First-principles data

According to DD-PBE0 on HSE06 geometries, C on N's site next to Zr on Al's site in wurtzite AlN (space group P63mc) (charge -1, spin 1/2, about Cs symmetry, nucleus: Zr with 4 N at 2.09 to 2.78 Å and 1 C at 2.14 Å, part of the defect and with the most spin) (remark: not checked against measurements) has a quadrupole coupling eQVzz/h of ⁹¹Zr of -21.9 MHz.

According to HISS, substitutional N on the Si site near the Si(001) surface covered with Si₃N₄ (z = 2.1 Å into Si, with z = 0 at interface 1) (remark: one site in one model; shallow levels aren't counted; includes a wider rearrangement of the stack) has a stable charge with the Fermi level at the VBM of Si of 1 e and a stable charge with the Fermi level at the CBM of Si of -2 e.

At the HSE06 level, F on O's site in amorphous In-Ga-Zn oxide (In:Ga:Zn = 10:1:1) (at an O site originally bonded to In at 2.07 Å, In at 2.10 Å, In at 2.16 Å) (remark: a learned potential made the glass; not checked against measurements; one site in one model) shows a Fermi level, counted upwards from the conduction band minimum, at which the ion takes two electrons and parts into a neutral O vacancy and a distant ion (charge +1) of 0.98 eV.

According to r2SCAN, an O atom (bonded to 2 In and 1 Ga; 2.89 Å from the defect) at an O vacancy holding one H (charge -1; as H on metal; the missing O was bonded to 2 In and 2 Ga; nearest metals Ga at 1.6 Å, In at 2.1 Å, Ga at 2.2 Å, In at 2.8 Å and Zn at 3.4 Å) in amorphous In-Ga-Zn oxide (In:Ga:Zn = 3:2:1) (remark: such values missed their lab check; a learned potential made the glass; it may ionize in a larger cell; metals trap two of the electrons, and in HSE06 such forms are almost never as stable as charge +1) has a quadrupole coupling C_Q of ¹⁷O of 4.51 MHz and a field-gradient asymmetry η of 0.33.

At the r2SCAN+rVV10 level, W(NtBu)2(NMe2)2 adsorbed on bare wurtzite ZnO(10-10) (molecularly adsorbed at 0.54 per nm²) (remark: not checked against measurements) shows an adsorption energy (negative if bound) of -3.42 eV.

According to HSE06 (partly with r2SCAN force constants) + T-matrix and Boltzmann transport, Si-site Ni (NiSi) in 4H-silicon carbide (space group P6₃mc, No. 186) (polytype 4H, Si h-site, defect charge -2, spin 2S = 2, no carrier-phonon scattering, N_def = 1×10²⁰ cm⁻³, orientational average) (remark: the same calculation in r2SCAN missed its lab check on dopants that give free carriers; leaves out scattering by the defect's spin or reorientation; from a small supercell, whose images affect the defect strongly) has a lattice thermal conductivity at 300 K (with only the defect's mass change) of 291 W/(m K).

At the r2SCAN level, Al-site Sn (SnAl) in α-alumina (space group R3̄c, No. 167) (spin-polarized, total moment 1 μB at charge state 0 and 0 μB at charge state -1) (remark: one charge is never the lowest (negative U); such energies were too low in their lab check) shows a vertical emission energy if radiative (electron capture at charge 0) of 0.68 eV, a vertical photoionization energy (electron release from charge -1) of 3.64 eV, a vertical emission energy if radiative (hole capture at charge -1) of 3.51 eV and a vertical photoionization energy (hole release from charge 0) of 6.47 eV.

At the r2SCAN with a full core hole level, an O atom (neighbours Ga at 1.87 Å (which has 4 O), Ga at 1.95 Å (5 O), Zn at 1.96 Å (4 O)) in amorphous InGaZnO_x (In/Ga/Zn molar ratio 1/3/2) (no defects, quench #6, broadening = 1 eV, energy calibrated to expt. ZnO peak) (remark: such values missed their lab check; a learned potential made the glass) shows an onset of the O K-edge absorption (where the cross-section reaches 0.25 Mb) of 532.33 eV, a centroid of the O K-edge absorption (over 528 to 548 eV) of 538.37 eV, a peak energy of the O K-edge absorption (1st of 3 peaks) of 534.9 eV, a peak energy of the O K-edge absorption (2nd of 3 peaks) of 537.0 eV and a peak energy of the O K-edge absorption (3rd of 3 peaks) of 539.6 eV.

According to r2SCAN+rVV10, the band of the C-O stretch of O bonded to C and two W (one mode per cell) at the reacting site after the step Ru(dmbd)(CO)3 → Ru(dmbd)(CO)2* + CO* (dmbd = 2,3-dimethylbutadiene) on clean W(110) (lateral cell size 1.1 nm²) (remark: the product may have lower forms) has a mean length of the stretching bonds of 1.362 Å, a Cartesian force constant between the bond's two atoms (along the bond) of 24.5 eV/Å² and a share of the named motion in the band of 77 %.

At the rev-vdW-DF2 level, the reaction Ni(iPr-amd)2* → Ni(iPr-amd)* + iPr-amd* on Ni/Si-terminated NiSi(010) (axes b < a < c) (iPr-amd: N,N'-diisopropylacetamidinate) (remark: this method puts whole depositions too far uphill; the surface itself rearranges) shows a reaction energy (each species adsorbed separately) of -2.80 eV.

According to r2SCAN ΔSCF on r2SCAN+rVV10 geometries, a C atom (in a molecule with no bond to the surface; bonded to 3 H and C; one of 2 alike) of intact adsorbed Hf(MeCp)2Me(OMe) on amorphous SiO₂ with 4.1 OH groups/nm² (θ = 0.69 nm⁻²) (remark: not checked against measurements; one small patch, and a learned potential made the glass; the surface is metastable, as it has a lower form) has a core-level C 1s binding-energy shift (relative to C bonded to 3 H and C in gaseous Hf(MeCp)2Me(OMe)) of -0.07 eV.

At the rev-vdW-DF2 level, H2O adsorbed on Rh(111) precovered with 1.9 (Cp) per nm² (1.57 nm² cell) (remark: this method missed its lab check on clean surfaces) shows an adsorption energy (negative if bound) of -0.41 eV.